Calculated properties

gas-phase reaction WBr6 + H2 → WHBr5 + HBr; CCSD(T)//PBE0-D3(BJ) (remark: not checked against measurements); ΔH(298 K) of reaction: 46.5 kJ mol⁻¹